Simulation summary

[PBEsol+SOC] dizirconium carbide (#164): average DOS within approximately ±0.2 eV of the Fermi level = 0.717 states/eV per atom, average electron speed at the Fermi level = 2.832 10⁵ m/s